Computed values

Formula; Space group; System; Theory; Resistivity times mean free path, ρλ (along c) [10⁻¹⁶ Ω m²]
tetragonal barium tantalum phosphide (BaTa2P2); I4/mmm, no. 139; cell parameters taken from BaV2P2; DFT (r2SCAN); 32.16